DFT results

## gas-phase dissociative ionization e⁻ + Mo(CO)(CNMe) → Mo(CO) + CNMe⁺ + 2 e⁻, CNMe: methyl isocyanide
PBE0-D3(BJ)//ωB97X-D3(BJ) results
remark: not checked against measurements; a ground state's spin is unsure
thermochemical threshold at 0 K: 13.04 eV

## Mo(110), with half a layer of O in threefold hollows (2×1), C atom (bonded to O and Co, and to 3 Mo of the surface; one of 2 alike) of intact adsorbed CoCp(CO)2, coverage 0.89 per nm²
RPBE ΔSCF on r2SCAN+rVV10 geometries results
remark: not checked against measurements
ΔE<sub>B</sub>(C 1s) relative to C bound to O and Co in CoCp(CO)2 gas after adding Φ of the adsorbate-free surface: -2.79 eV

## NiSi<sub>2</sub> (#225), substitutional Cu on the Si site
PBEsol results
remark: not checked against measurements; the real crystal may never be dilute in its defects
relative formation energy of Cu (most stable site = 0) under extreme Ni-rich conditions, at which a native defect forms at no energy cost: 0.00 eV
relative formation energy of Cu (most stable site = 0) under extreme Si-rich conditions, at which a native defect forms at no energy cost: 0.64 eV
relative formation energy of Cu (most stable site = 0) at chemical potentials midway between the two limits: 0.00 eV

## gaseous FeF(CO)4, name: tetracarbonylfluoroiron
PBE0-D3(BJ)//ωB97X-D3(BJ) results
remark: not checked against measurements; a ground state's spin is unsure
ionization energy (adiabatic): 7.90 eV

## polar orthorhombic Hf<sub>0.5</sub>Zr<sub>0.5</sub>O<sub>2</sub> (space group 29) with cation-site Cr at 6.25% and compensating O vacancies on 1.56% of the O sublattice, stress-free, one quasi-random Hf15Zr15Cr2O63 cell, uniform polarization reversal with oxygen crossing the cation planes, through Pbcm
r2SCAN+rVV10 results
remark: this method missed its lab check; real films switch at far lower fields
intrinsic coercive field from the maximum slope of the switching path, forward: 19.0 MV/cm
intrinsic coercive field from the maximum slope of the switching path, backward: 16.9 MV/cm

## (100)-oriented HfF<sub>4</sub> surface, reaction Hf* + 4 F* + 4 SiCl4(g) → Hf vacancy + HfCl4(g) + 4 SiFCl3(g) at a top Hf atom (originally bonded to 6 F), 1.52 nm² cell
r2SCAN+rVV10 results
remark: this method missed its lab check on which materials etch
ΔE<sub>overall</sub> per atom removed: 2.24 eV

## amorphous InGaZnO4 of low density (5.53 g/cm³), O atom (bonded to 3 In and 1 Zn; 3.69 Å from the defect) at interstitial H (charge -1; as a hydroxyl; nearest metals In at 2.6 Å, In at 2.7 Å, In at 2.9 Å, Ga at 3.1 Å and In at 3.3 Å)
HSE06 on r2SCAN geometries results
remark: such values missed their lab check; a learned potential made the glass; metals trap two of the electrons, and in HSE06 such forms are almost never as stable as charge +1
¹⁷O NMR quadrupolar coupling parameter C_Q: 2.23 MHz

## clean (110) surface of RuAl, intact adsorbed CH2, coverage 1.00 per nm²
r2SCAN on r2SCAN+rVV10 geometries results
post-adsorption work function φ: 4.62 eV